Simulation summary

Task: estimate the r2SCAN meta-GGA result for a neutral In vacancy in Pd9CuIn2 [P4/mmm] (24-atom cell).
Answer: DOS near EF (about ±0.4 eV) 0.889 states/eV per atom

Q: What does OFR2 give for Nb8Pd [Fmmm, #69]?
A: The DOS near EF (about ±0.2 eV) is 0.970 states/eV per atom.

Task: estimate the PET-OMAD-S (machine-learned potential) result for Cu12AlAg3 [Immm].
Answer: volume 12.5 Å³ per atom

Task: estimate the rev-vdW-DF2 result for a two-dimensional (2D) nanosheet of Ni2BiS [Pmma, #51] (2 monolayers).
Answer: DOS near EF (about ±0.2 eV) 0.585 states/eV per atom

Task: estimate the HSE06 hybrid DFT result for ruthenium incorporated on the tantalum sublattice in ZrTaN3 [Pnma, #62] (1 out of 8).
Answer: calculated largest energy gap near the Fermi level 0.443 eV, calculated electronic gap between occupied and empty levels 0.443 eV, total spin moment ms of the cell 1 μB and maximum local spin moment 0.595 μB

Task: estimate the SevenNet-l3i5 (machine-learned potential) result for Zr4CS [P2/m].
Answer: Voigt–Reuss–Hill shear modulus 47.18 GPa, E_VRH 125.7 GPa, polycrystalline Poisson's ratio ν (Hill average) 0.332, aggregate compressional wave velocity VP 5.599 km/s, S-wave velocity of the polycrystalline material 2.809 km/s and elastic-constant Debye temperature TD 351.9 K

Task: estimate the HSE06+D3 result for GaS2 [P-1, #2].
Answer: electron effective mass 0.42 m₀

Task: estimate the optB88-vdW result for Ta2Nb3VC3 [P3m1, #156].
Answer: DOS near EF (about ±0.4 eV) 0.465 states/eV per atom

Task: estimate the r2SCAN meta-GGA result for HfZr2Ga2 [P4/mbm, #127].
Answer: cell length a 7.271 angstrom and unit-cell parameter c 3.720 angstrom

Task: estimate the r2SCAN+rVV10 result for antimony incorporated on the silicon sublattice (site 1 of 2) in y-Y2Si2O7 (1 out of 8).
Answer: total spin moment ms of the cell 1 μB and maximum local spin moment 0.177 μB

Task: estimate the PBEsol+DMFT result for the (010) surface of σ-Ni2P2O7 [P21/c] (14.7 Å film) (remark: not the ground state).
Answer: max. long-lived d moment (PM state) 1.915 μB and max. instantaneous d moment 1.937 μB

Task: estimate the HSEsol result for Ca4Sn2N (001) [I41/amd, #141] (thickness t = 21.5 Å) (remark: doubtful: it includes the strain energy of another functional's geometry).
Answer: surface energy σ 0.59 J/m2

Q: What does HSE06 hybrid DFT give for ZrAgZn2 [P4/mmm]?
A: The DOS near EF (about ±0.4 eV) is 0.449 states/eV per atom.

Q: What does DFT (PBEsol) give for MgRuNiGa [F-43m, #216]?
A: The DOS near EF (about ±0.2 eV) is 0.409 states/eV per atom, the average Fermi velocity is 5.431 10⁵ m/s, the Voigt–Reuss–Hill shear modulus is 79.12 GPa, the E_VRH is 203.9 GPa, the c11 is 235.9 GPa and the c12 is 122.8 GPa.

Q: What does WC give for Fe13Si2 (001) [C2/m, #12] (thickness t = 14.0 Å)?
A: The DOS near EF (about ±0.2 eV) is 0.857 states/eV per atom, the spin polarization near the Fermi level is -23.95 % and the maximum local spin moment is 2.958 μB.

Task: estimate the HSE06 hybrid DFT result for ZrPtIn (110) [F-43m, #216] (thickness t = 11.2 Å) (remark: doubtful: it includes the strain energy of another functional's geometry).
Answer: surface energy σ 1.40 J/m2

Task: estimate the r2SCAN meta-GGA result for a neutral Ge vacancy in Ca3Ga2Ge2 [Immm] (35-atom cell, from the pure elements).
Answer: defect formation enthalpy ΔHf 2.49 eV

Q: What does r2SCAN meta-GGA give for Y3GaS6 [Cmc21]?
A: The ΔEf is -2.04 eV/atom.

Task: estimate the r2SCAN meta-GGA result for the (100) surface of Sr2ZrTiO6 [I4/m] (8.4 Å film).
Answer: calculated energy band gap 3.35 eV

Q: What does DFT (PBEsol) give for Ti6CoS2 [P31m, #157]?
A: The DOS near EF (about ±0.4 eV) is 0.754 states/eV per atom.

Task: estimate the HSE06 hybrid DFT result for neutral carbon in an interstitial position in Au3In [Pm-3m, #221] (32-atom supercell).
Answer: DOS near EF (about ±0.4 eV) 0.277 states/eV per atom

Task: estimate the DFT (PBEsol) result for vanadium incorporated on the titanium sublattice (site 1 of 2) in Ti4NbC3N2 [R-3m, #166] (1 out of 16).
Answer: DOS near EF (about ±0.4 eV) 0.327 states/eV per atom

Q: What does r2SCAN+D3(BJ)-ATM give for gold incorporated on the palladium sublattice in Rb2PdH4 [P42/mnm, #136] (1 out of 8)?
A: The calculated largest energy gap near the Fermi level is 2.897 eV and the calculated electronic gap between occupied and empty levels is 0.191 eV.

Q: What does WC give for Nb2FePtSn2 [I-42d, #122]?
A: The ΔEf is -0.43 eV/atom.